First-principles data

| Compound | System | Method | Remark | Result |
|---|---|---|---|---|
| 0.50 ML O/Mo(110) in the (2×1) phase (3-fold hollow sites) | reaction Ru(dmbd)(CO)3 → Ru(dmbd)(CO)2* + CO* (Ru(dmbd)(CO)3 = tricarbonyl(2,3-dimethylbutadiene)ruthenium), lateral cell area: 1.12 nm² | optB88-vdW//r2SCAN+rVV10 | r2SCAN+rVV10 missed its lab check on barriers | transition-state energy relative to the separated reactants -1.73 eV |
| a-SiO2 with an OH site density of 4.1 sites/nm² | reaction O-H* + Hf(MeCp)2Me(OMe) → O-Hf(MeCp)2Me* + MeOH (Hf(MeCp)2Me(OMe) = methoxo(methyl)bis(methylcyclopentadienyl)hafnium) at a full inhibitor layer of acetic acid (bound by AcOH + OH* → C2H3O2* + H2O; 3.4 per nm²), less one molecule per cell,, lateral cell area: 1.45 nm² | ωB97M-V//r2SCAN+rVV10 | not checked against measurements; one patch of a glass that a learned potential made; the slab has a lower form | transition-state energy relative to the separated reactants -0.22 eV; activation barrier from the adsorbed state 0.93 eV; transition-state energy difference between the inhibited and uninhibited surfaces (inhibited − uninhibited, each at its best site) 0.70 eV; ΔE_r for forming the adsorbed products from the non-interacting reactants -0.54 eV; reaction energy from the separated reactants to the separated products -0.63 eV |
| HfO2 glass | reaction Hf-O + H2 → Hf-H + H-O of one molecule with one Hf-O bond, one typical site: 2.17 Å bond, attacked Hf with 7 O neighbors, leaving O with 4 Hf neighbors, angles to the bond 101°, 106° and 130° | r2SCAN on r2SCAN+rVV10 geometries | barely checked against measurements; a learned potential made the glass; probably about 0.2 eV too low, to judge by coupled cluster on molecules; the search is unsure in glasses with a metal; the attacked bond doesn't fully break | E_TS (vs. free gas + empty glass) 2.32 eV; barrier to reaction from the molecule's energetically most favourable state beside the bond 1.81 eV |
| a-Al2O3 with an OH site density of 7.2 sites/nm² | reaction SiH2Cl2 → SiH2Cl* + Cl*, lateral cell area: 1.11 nm² | rev-vdW-DF2//r2SCAN+rVV10 | r2SCAN+rVV10 missed its lab check on barriers; one patch of a glass that a learned potential made; other bonds change too; the slab has a lower form | transition-state energy relative to the separated reactants -0.41 eV |
| clean Ru(0001) | reaction Hf(OtBu)4 → C16H35HfO4* + H* (by C-H scission; Hf(OtBu)4 = tetrakis(tert-butoxo)hafnium) at a full inhibitor layer of acetylacetone (enol) (bound by Hacac → C5H7O2* + ½ H2; 2.5 per nm²), lateral cell area: 1.57 nm² | optB88-vdW//r2SCAN+rVV10 | not checked against measurements; the inhibitors move aside, over an unknown barrier | transition-state energy relative to the separated reactants 0.69 eV; activation barrier from the adsorbed state 2.18 eV; transition-state energy difference between the inhibited and uninhibited surfaces (inhibited − uninhibited, each at its best site) 2.41 eV; ΔE_r for forming the adsorbed products from the non-interacting reactants 0.51 eV |
| a-Si3N4 with 4.3 NH2/nm² and 4.3 NH/nm² | reaction N-H* + Hf(NO3)4 → N-Hf(NO3)3* + HNO3 at a full inhibitor layer of acetic acid (bound by AcOH + NH2* → C2H3O2* + NH3; 4.3 per nm²), lateral cell area: 1.16 nm² | rev-vdW-DF2//r2SCAN+rVV10 | not checked against measurements; from a constrained structure, not a true saddle; its edge-sharing tetrahedra may be unusually reactive; one patch of a glass that a learned potential made; the slab has a lower form | transition-state energy relative to the separated reactants 0.80 eV; activation barrier from the adsorbed state 1.90 eV; transition-state energy difference between the inhibited and uninhibited surfaces (inhibited − uninhibited, each at its best site) 1.36 eV |
| clean W(110) | reaction MoCl5 → MoCl4* + Cl* at a full inhibitor layer of hexafluoroacetylacetone (enol) (bound by Hhfac → C5HO2F6* + ½ H2; 2.0 per nm²), less one molecule per cell,, lateral cell area: 1.48 nm² | rev-vdW-DF2//r2SCAN+rVV10 | not checked against measurements; from a constrained structure, not a true saddle | transition-state energy relative to the separated reactants -5.66 eV; transition-state energy difference between the inhibited and uninhibited surfaces (inhibited − uninhibited, each at its best site) 0.48 eV |
| clean Cu(111) | reaction [C4H9O3P]H* + Ru(EtCp)2 → [C4H9O3P]Ru(EtCp)* + EtCpH (Ru(EtCp)2 = bis(ethylcyclopentadienyl)ruthenium) at a full inhibitor layer of butylphosphonic acid (bound by BuPO3H2 → PC4H10O3* + ½ H2; 5.4 per nm²), lateral cell area: 1.48 nm² | optB88-vdW//r2SCAN+rVV10 | not checked against measurements; from a constrained structure, not a true saddle | transition-state energy relative to the separated reactants 6.03 eV; activation barrier from the adsorbed state 6.84 eV |